{"compound": "Sc2InAl", "space_group": "Pmmm", "method": "DFT-r2SCAN", "maximum ρλ over the transport axes [×10⁻¹⁶ Ω m²]": 27.1}
{"compound": "YMgSn3", "space_group": "Pbcm", "method": "DFT-r2SCAN", "V_zz(Y) [×10²¹ V/m²]": 1.12, "EFG asymmetry parameter η at the Y site": 0.48, "V_zz(Mg) [×10²¹ V/m²]": 0.91, "EFG asymmetry parameter η at the Mg site": 0.26, "magnitude of C_Q(Mg) [MHz]": 4.38, "highest NQR transition frequency for Mg [MHz]": 1.30}
{"compound": "YTi2", "space_group": "Cmcm", "method": "DFT-r2SCAN", "V_zz(Y) [×10²¹ V/m²]": -8.48, "EFG asymmetry parameter η at the Y site": 0.26, "V_zz(Ti) [×10²¹ V/m²]": 2.81, "EFG asymmetry parameter η at the Ti site": 0.57, "magnitude of C_Q(Ti) [MHz]": 16.8, "highest NQR transition frequency for Ti [MHz]": 3.48}
{"compound": "Cd2PoSe", "space_group": "P-4m2", "method": "r²SCAN+rVV10", "energy above the convex hull [meV/atom]": 30, "E_coh per atom [eV/atom]": 2.44, "theoretical density [g/cm^3]": 6.49, "formation energy per atom including spin-orbit coupling [eV/atom]": -0.441}
{"compound": "K2Ce2InS6", "space_group": "C2/m", "method": "r²SCAN+rVV10", "m(Ce) [μ_B]": 0.56}
{"compound": "miassite (Rh17S15)", "method": "DFT-r2SCAN", "average Bader volume per Rh atom [Å³]": 15.3, "average Bader volume per S atom [Å³]": 15.4}
{"compound": "Sc11Ni4Cu9", "space_group": "Cmmm", "method": "DFT-r2SCAN", "Fermi-level DOS projected onto Sc 3d orbitals (per eV per Sc atom)": 0.84, "Fermi-level DOS projected onto Ni 3d orbitals (per eV per Ni atom)": 0.26, "Fermi-level DOS projected onto Cu 3d orbitals (per eV per Cu atom)": 0.11}
{"compound": "YCoRhGe2", "space_group": "I-4m2", "method": "DFT-r2SCAN", "volume dependence of the magnetic moment, ∂ln m/∂ln V": 2.66, "bulk modulus [GPa]": 128}
{"compound": "Li4FeTeO6", "space_group": "C2", "method": "r²SCAN+U", "T_CW [K]": 1.4}
{"compound": "Cs2Ag2HfTe4", "space_group": "C222", "method": "r²SCAN+rVV10", "V_zz(Cs) [×10²¹ V/m²]": -3.37, "EFG asymmetry parameter η at the Cs site": 0.37, "magnitude of C_Q(Cs) [MHz]": 0.280, "highest NQR transition frequency for Cs [MHz]": 0.059, "V_zz(Hf) [×10²¹ V/m²]": -1.65, "EFG asymmetry parameter η at the Hf site": 0.11}
{"compound": "Y6CmO12", "space_group": "R-3", "method": "DFT-r2SCAN", "average volume per atom [A^3/atom]": 14.0}
{"compound": "K2CdGeSe4", "space_group": "I-42m", "method": "r²SCAN+rVV10 shifted to the HSE06 gap", "direct optical absorption onset E_onset at 1 μm⁻¹ [eV]": 3.24, "calculated absorption threshold measured from the band-gap energy [eV]": 0.58, "direct optical absorption onset E_onset at 10 μm⁻¹ [eV]": 3.47, "direct absorption coefficient at 589 nm [per μm]": 0.00, "ideal solar cell efficiency for a 0.5 μm thick absorber with direct absorption only [%]": 2.7}